Computed values

When tetragonal AgScOSe (P4/nmm, tetragonal) is calculated with HSE06, the calculated E_gap is 1.92 eV.
When Gd2La2O3N (Pm) is calculated with HSE06, the volume is 15.9 A^3/atom.
When tetragonal TaHf₃C₄ (P4/mmm, tetragonal) is calculated with PBEsol (remark: without LO-TO splitting), the ω_max(Γ) is 664 cm^-1.
We ran r2SCAN on cubic ZnRa₂TeO₆ (Fm3̄m, cubic) and found that its volume is 14.2 A^3/atom.